Calculated properties

Compound	Case	Theory	Remark	Result
reactant complex of the gas-phase protolysis CuI + CH3CH(CH3)OH → Cu(CH3CH(CH3)O) + HI	spin-zero state	ωB97X-D3(BJ)	-	entropy relative to the separated reactants at 298 K and 1 bar -147.5 J/(mol K); Hirshfeld charge of the first reactant fragment -0.22 e
the product complex of the gas-phase ligand exchange Ni(acac)2 + AlI3 → Ni(acac)I + Al(acac)I2	triplet; acac: acetylacetonate	ωB97X-D3(BJ)	a ground state's spin is unsure	entropy relative to the separated reactants at 298 K and 1 bar -210.0 J/(mol K)
pre-reaction complex of the gas-phase ligand exchange Al(C$_2$H$_5$)F$_2$ + Zn(C$_2$H$_5$)$_2$ → Al(C$_2$H$_5$)$_2$F + Zn(C$_2$H$_5$)F	spin-zero state	ωB97X-D3(BJ)	-	entropy relative to the separated reactants at 298 K and 1 bar -175.8 J/(mol K); Hirshfeld charge of the first reactant fragment -0.25 e
precursor complex of the gas-phase proton-transfer ligand exchange Cu(acac)2 + CH$_3$CH(CH$_3$)OH → Cu(CH$_3$CH(CH$_3$)O)(acac) + Hacac	doublet; Hacac: acetylacetone (enol), acac: acetylacetonate	ωB97X-D3(BJ)	-	entropy relative to the separated reactants at 298 K and 1 bar -165.8 J/(mol K); Hirshfeld charge of the first reactant fragment -0.06 e; net spin population (α − β) on the first reactant moiety 1.00
product complex of the gas-phase protolysis Ti(N(CH3)2)2Cl2 + HCOOH → Ti(N(CH3)2)(HCOO)Cl2 + HN(CH3)2	spin-zero state	ωB97X-D3(BJ)	-	entropy relative to the separated reactants at 298 K and 1 bar -194.7 J/(mol K); Hirshfeld charge of the first reactant fragment 0.08 e
product complex of the gas-phase abstraction Ru(CH3)Cp(CO)2 + O → Ru(CH2)Cp(CO)2 + OH	triplet state	ωB97X-D3(BJ)	-	entropy relative to the separated reactants at 298 K and 1 bar -101.3 J/(mol K); Hirshfeld charge of the first reactant fragment 0.21 e; net spin population (α − β) on the first reactant moiety 1.01
the reactant complex of the gas-phase oxidative addition Ru(cod)(CO)2 + HCl → RuH(cod)Cl(CO)2	singlet; cod: 1,5-cyclooctadiene	ωB97X-D3(BJ)	-	entropy relative to the separated reactants at 298 K and 1 bar -133.3 J/(mol K); Hirshfeld charge of the first reactant fragment 0.13 e
gas-phase ligand-exchange intermediate (reactants IrHF$_5$ + AlH$_3$, products IrH$_2$F$_4$ + AlH$_2$F)	quartet, whose only reacting bonds are the old Ir-F and the new Al-F	ωB97X-D3(BJ)	-	entropy relative to the separated reactants at 298 K and 1 bar -102.6 J/(mol K); additional inter-reactant F–Al bond distance 1.88 Å; Mayer bond order of the extra fluorine–aluminum bond connecting the two reactant fragments 0.52; Hirshfeld charge of the first reactant fragment -0.12 e; net spin population (α − β) on the first reactant moiety 2.02
the reactant complex of the gas-phase protolysis AlH(CH3)2 + CH3CH2OH → AlH(CH3CH2O)(CH3) + CH4	singlet	ωB97X-D3(BJ)	-	entropy relative to the separated reactants at 298 K and 1 bar -166.3 J/(mol K); Hirshfeld charge of the first reactant fragment -0.30 e
the reactant complex of the gas-phase protolysis Pt(CH3O)(CH3)(cod) + CH3OH → Pt(CH3O)2(cod) + CH4	singlet; cod: 1,5-cyclooctadiene	ωB97X-D3(BJ)	-	entropy relative to the separated reactants at 298 K and 1 bar -154.8 J/(mol K); Hirshfeld charge of the first reactant fragment 0.11 e
pre-reaction complex of the gas-phase ligand exchange SiH$_3$I + AlH$_3$ → SiH$_4$ + AlH$_2$I	spin-zero state	ωB97X-D3(BJ)	-	entropy relative to the separated reactants at 298 K and 1 bar -115.9 J/(mol K); Hirshfeld charge of the first reactant fragment 0.25 e
reactant-side complex (gas-phase insertion, Pt(CH$_3$)$_2$(CO)$_2$ + SiCl$_2$ → Pt(SiCl$_2$CH$_3$)(CH$_3$)(CO)$_2$)	spin-zero state	ωB97X-D3(BJ)	-	entropy relative to the separated reactants at 298 K and 1 bar -169.6 J/(mol K); Hirshfeld charge of the first reactant fragment 0.25 e
gas-phase adduct of RhCl₃F₃ with HCl preceding protonolysis to RhCl₄F₂ and HF	quartet state	ωB97X-D3(BJ)	a ground state's spin is unsure; a species has a lower, rearranged form	entropy relative to the separated reactants at 298 K and 1 bar -134.4 J/(mol K)